Computed values

* (110)-oriented pyrite FeS2 surface, S-terminated, with Fe2S2 beneath, from the bulk band edges: r2SCAN electron affinity (EA) 4.76 eV
* (20-1)-oriented Ba2Cd(BO3)2 surface in No. 12, O-terminated, with B beneath, from the bulk band edges: HSE06 electron affinity (EA) 1.34 eV
* Gd(SO4)(OH) in No. 14, (001) face, O-terminated, with H, 2 O and S beneath, from the bulk band edges: r2SCAN electron affinity (EA) 3.61 eV
* ZnInGaSe4 in I-4, (100) surface, ending in 2 Se over ZnInGa, from the bulk band edges: HSE06 electron affinity (EA) 4.69 eV
* (010)-oriented C7H7MnN7O surface in No. 9, N-terminated, with H, N (out of CN), H (out of CH2), HN (out of CHN), C (out of CHN), CH (out of CH2), C (out of CN), 2 H, C and N beneath, from the bulk band edges: HSE06 electron affinity (EA) 3.66 eV
* LiMnPO4 in Cmcm, (010) surface, ending in half a plane of O over Li, from the bulk band edges: HSE06 electron affinity (EA) 2.44 eV
* 21R-SiC in R3m, (01-12) surface, ending in Si over C, Si, C and Si, from the bulk band edges: HSE06 electron affinity (EA) 3.72 eV; vs measured: SiC (phase not stated): electron affinity = 4 eV
* (001)-oriented Ba2BiO4 surface in No. 1, O-terminated, with O, 2 Ba and O beneath, from the bulk band edges: r2SCAN electron affinity (EA) 2.23 eV
* (001)-oriented BaTi2O5 surface in No. 62, O-terminated, with Ba beneath, from the bulk band edges: r2SCAN electron affinity (EA) 3.21 eV
* (10-1)-oriented YRuO4 surface in No. 14, Y-terminated, with RuO beneath, from the bulk band edges: HSE06 electron affinity (EA) 4.38 eV
* Ga-1212 (Sr2PrCu2GaO7), (310) face, Cu-terminated, with Cu and Sr beneath, from the bulk band edges: r2SCAN (remark: 4f levels left out) electron affinity (EA) 4.23 eV
* (001)-oriented La2MgO4 surface in No. 64, terminated by half a layer of O, with O beneath, from the bulk band edges: r2SCAN electron affinity (EA) 2.35 eV